First-principles data

| compound | space group | system | measured | method | remark | electron effective mass m* [m_e] |
|---|---|---|---|---|---|---|
| magnesium hexafluorostannate | Fm-3m, cubic | - | - | TASK | - | 0.84 |
| MgBe2Zn2S5 | R3m, rhombohedral | -3% biaxial strain in the (10-10) plane | - | r2SCAN | - | 0.43 |
| MgHgZn3Se5 | Imm2, orthorhombic | - | - | PBEsol | - | 0.08 |
| TlZnSbBr6 | P312, trigonal | on the lattice of TlCdSbBr6 | - | LDA | doubtful | 0.64 |
| MgLa2TiO6 | R-3, rhombohedral | - | - | HSE06 | doubtful | 2.26 |
| C4H5BrN2O | P-1, triclinic | at 2 GPa | - | HSE06+D3(BJ) | doubtful | 2.93 |
| In5Al3PSb7 | Pmm2, orthorhombic | on the lattice of Ga5Al3PSb7 | - | PBEsol | doubtful | 0.21 |
| krypton | P6_3/mmc, hexagonal | - | Kr (solid, Fm-3m): electron mass = 0.5 m_e (from Wannier series of methyl iodide impurity, impurity absorption spectra) | HSE06+D3 | - | 0.52 |